Compound  System  Method  Smallest interatomic distance between non-bonded adsorbate F and surface Zn atoms [angstrom]  Largest change in d(C–F) from the free to the adsorbed molecule [angstrom]
CF4 adsorbed on hydroxylated wurtzite ZnO(10-10), with 3.0 terminal OH, 3.0 bridging OH and 3.0 H2O per nm²  coverage 0.75 per nm², intact  r2SCAN+rVV10  3.23  0.007